Computed values

## wurtzite Al0.75Sc0.25N doped with Mg on 18.8% of cation sites and charge-compensated by vacancies on 6.25% of the N sites, zero stress, one Al27Sc12Mg9N45 special quasirandom structure (SQS)
r2SCAN+rVV10 results
√(C33^D/ρ): 7.25 km/s

## wurtzite Al0.75Sc0.25N with 8.33% Mg and 8.33% Ti on the cation sublattice, zero stress, one Al28Sc12Ti4Mg4N48 special quasirandom structure (SQS)
GGA-PBEsol results
√(C33^D/ρ): 8.25 km/s

## wurtzite GaN with Gd on 16.7% of the cation sites, (0001) film at +3% biaxial strain, one quasi-random Ga40Gd8N48 cell
r2SCAN+rVV10 results
remark: not checked against measurements
√(C33^D/ρ): 6.62 km/s

## wurtzite Al0.67Sc0.33N with Zn on 2.08% of the cation sites and Si on 2.08% of the cation sites, stress-free, one quasi-random Al30Sc16SiZnN48 cell
r²SCAN results
√(C33^D/ρ): 8.78 km/s

## wurtzite GaN doped with 33.3% Gd on the cation sites, (0001) film, +2% biaxial strain, one Ga32Gd16N48 SQS
r2SCAN+rVV10 results
remark: not checked against measurements
√(C33^D/ρ): 5.87 km/s

## wurtzite GaN with Sc on 16.7% of the cation sites, with the dopants filling adjacent basal planes in turn, stress-free, Ga40Sc8N48 cell
r²SCAN results
remark: not checked against measurements
√(C33^D/ρ): 7.83 km/s

## wurtzite ZnO doped with 25% Cd on the cation sites, zero stress, one Zn36Cd12O48 special quasirandom structure (SQS)
r2SCAN+rVV10 results
remark: not checked against measurements
√(C33^D/ρ): 5.82 km/s

## wurtzite GaN with 25% Mg and 25% Ti on the cation sublattice, zero stress, one Ga24Mg12Ti12N48 special quasirandom structure (SQS)
r2SCAN+rVV10 results
remark: not checked against measurements
√(C33^D/ρ): 7.50 km/s

## wurtzite Al0.67Sc0.33N with Y on 2.08% of the cation sites, stress-free, one quasi-random Al31Sc16YN48 cell
DFT-LDA results
√(C33^D/ρ): 8.41 km/s

## wurtzite GaN doped with 41.7% Sc on the cation sites, (0001) film, -1% biaxial strain, one Ga28Sc20N48 SQS
r²SCAN results
remark: not checked against measurements
√(C33^D/ρ): 7.14 km/s

## wurtzite GaN doped with 8.33% Y on the cation sites, (0001) film, 0% biaxial strain, one Ga44Y4N48 SQS
r2SCAN+rVV10 results
remark: not checked against measurements
√(C33^D/ρ): 7.57 km/s

## wurtzite GaN with 16.7% Zn and 16.7% Zr on the cation sublattice, (0001) film, 0% biaxial strain, one Ga32Zn8Zr8N48 SQS
r²SCAN results
remark: not checked against measurements
√(C33^D/ρ): 6.97 km/s